Simulation summary

| compound | symmetry | functional | mean Bader charge (Ba) [e] | mean Bader charge (Ca) [e] | mean Bader charge (Pd) [e] | mean Bader charge (O) [e] |
|---|---|---|---|---|---|---|
| Ba2 Ca1 O6 Pd1 | Fm-3m, cubic | r2SCAN meta-GGA | 1.60 | 1.55 | 1.73 | -1.08 |